DFT results

Within r2SCAN+rVV10, the reaction [C4H11O2Si]* + Mo(CO)6 → [C4H11O2Si]Mo(CO)5* + CO at a full inhibitor layer of butyltrihydroxysilane (bound by Si(nBu)(OH)3 + H* → SiC4H11O2* + H2O; 2.8 per nm²), less one molecule per cell, on amorphous SiO2 with 4.1 OH per nm² (1.45 nm² cell) (remark: one patch of a glass that a learned potential made; the slab has a lower form) is found to have a Bader charge of the reacting O atom at the transition state of -1.49 e, a Bader charge of the reacting Mo atom at the transition state of 1.45 e and a Bader charge of the reacting C atom at the transition state of 1.16 e.